Calculated properties

With r2SCAN meta-GGA, we obtain for Fe2(SO4)3 in R-3 a net magnetization of 0.00 Bohr magnetons per atom.
Calculations on the (100) surface of Y2Ti2Si2O11 in P21/c with r2SCAN meta-GGA (remark: may be polar) yield a surface formation energy of 1.06 J/m2.
With HSE06 hybrid DFT, we obtain for orthorhombic TlVO3 in Pbcm a formation energy per atom of -1.98 eV/atom.
Calculations on InAlCl4 in P212121 with r2SCAN meta-GGA yield a formation energy per atom of -1.57 eV/atom.
With r2SCAN meta-GGA, we obtain for Ba2SrNdRu2Ta2O12 in P42/nnm a formation energy per atom of -2.77 eV/atom.
Calculations on tetragonal Rb2LiPtF5 in P4/mmm with r2SCAN+rVV10 yield a mean atomic volume of 15.2 Å3/atom.
Calculations on monoclinic MnCr3O6(0 0 1) surface in P2_1 with r2SCAN meta-GGA yield a surface formation energy of 1.11 J/m2.
Calculations on hexagonal KSnP(10-10) surface in P6_3mc with r2SCAN meta-GGA yield a work function φ of 2.83 eV.
With DFT (PBEsol), we obtain for Na2O2 in P-62m a formation energy per atom of -1.09 eV/atom. Experimentally, it has a formation enthalpy of -510.9 kJ/mol (298 K).
With r2SCAN meta-GGA, we obtain for L12 Cu3Al a D_calc of 7.48 g/cc, an E_hull (compound itself excluded from the hull) of 11 meV per atom, an atomization energy per atom of 4.01 eV/atom and a N(EF) of 0.28 per eV per atom.
Calculations on Zn2Be2Se3S in Pmn21 with r2SCAN meta-GGA yield a net magnetization of 0.00 Bohr magnetons per atom.
With r2SCAN meta-GGA, we obtain for cubic TlInCl2(1 1 0) surface in P2_13 a surface formation energy of 0.15 J/m2.
Calculations on rhombohedral CuGe8Se8 in R3m with r2SCAN+rVV10 yield a net magnetization of 0.00 Bohr magnetons per atom.
With r2SCAN meta-GGA, we obtain for tetragonal Mg9Zn10SnTe20 in I-4 a mean atomic volume of 31.6 Å3/atom.
With r2SCAN meta-GGA, we obtain for RbTa9C9 in P4/mmm a D_calc of 12.60 g/cc, an E_hull (compound itself excluded from the hull) of 101 meV per atom, an atomization energy per atom of 7.97 eV/atom and a N(EF) of 0.28 per eV per atom.
Calculations on NiAs-type PtBi(10-10) surface with r2SCAN meta-GGA yield an adsorption energy of the undissociated H2S molecule with the r²SCAN meta-GGA of -0.22 eV.
Calculations on rhombohedral TiW4C5(01-12) surface in R-3m with r2SCAN meta-GGA yield a surface formation energy of 3.52 J/m2.
With r2SCAN meta-GGA, we obtain for Y4Ge2N in I4/mmm a shear modulus of 53 GPa and a modulus of elasticity in tension of 132 GPa.
Calculations on triclinic Ba4PdPt3Si4 in P1 with r2SCAN meta-GGA yield a formation energy per atom of -0.94 eV/atom.
Calculations on orthorhombic Ti21Ge11 in Amm2 with r2SCAN meta-GGA yield a mean atomic volume of 16.1 Å3/atom.
With r2SCAN meta-GGA, we obtain for monoclinic ordered Mg0.5Zn0.5TaNbO6 in Cm a net magnetization of 0.00 Bohr magnetons per atom.
With r2SCAN meta-GGA, we obtain for orthorhombic VCoSi in Pnma a maximum local moment m_max of 1.05 Bohr magnetons, a net magnetization of 0.00 T and a ferromagnetic stabilization energy relative to the lowest competing magnetic order of -29 meV per magnetic atom.
Calculations on monoclinic Ra5PS3 in Cm with r2SCAN+rVV10 yield an incompressibility of 30 GPa.
Calculations on tetragonal BaPdPtIn2(0 0 1) surface in P4/nmm with r2SCAN meta-GGA yield a surface formation energy of 0.88 J/m2.
Calculations on hexagonal Ge in P6_122 with r2SCAN+rVV10 yield an incompressibility of 67 GPa. In experiments on Ge (diamond, Fd-3m), the bulk modulus is 77.2 GPa (298 K).
With r2SCAN+rVV10, we obtain for monoclinic CaP2O6N2H6 in P2_1/c a D_calc of 2.39 g/cc, an E_hull (compound itself excluded from the hull) of 9 meV per atom and an atomization energy per atom of 4.62 eV/atom.
With HSE06 hybrid DFT, we obtain for triclinic Sr2La2Mg2TaSbO12 in P1 a calculated E_gap of 6.08 eV.
Calculations on orthorhombic K2NaGaAs2 in Ibam with HSE06+D3 yield a net magnetization of 0.00 Bohr magnetons per atom.
With r2SCAN meta-GGA, we obtain for a dilute As solute in B20 CoSi in P213 a Si-site substitutional solution enthalpy of As of 0.64 eV, an E_sol(As_Si) at the solubility limit of 1.05 eV, a relaxation volume of As on the Si site of 3.1 Å^3 and an Eb(As_Si–vacancy) of 0.34 eV.
With HSE06 hybrid DFT, we obtain for orthorhombic KCuHfS3 in Cmcm (elements: metals) a lowest formation energy of an AB + BA antisite defect pair of 2.11 eV.
Calculations on monoclinic Ti3Ta2WO14(0 0 1) surface in P2_1/m with band alignment in G0W0 (on r2SCAN's bands) yield an ionization energy (G0W0) of 9.71 eV and an E_vac − E_CBM (G_0W_0) of 6.99 eV.
With r2SCAN+rVV10, we obtain for trigonal K2NiC2 in P-3m1 a mean atomic volume of 21.8 Å3/atom.